Computed values

ScAl7N8 [Cm], Ce on Sc's site, an ordered alloy
functional: r2SCAN
shortest Ce–N separation, defect charge 0: 2.21 Å
distance of the Ce atom from the lattice site, charge 0: 0.05 Å
shortest Ce–N separation, defect charge -1: 2.24 Å
distance of the Ce atom from the lattice site, charge -1: 0.09 Å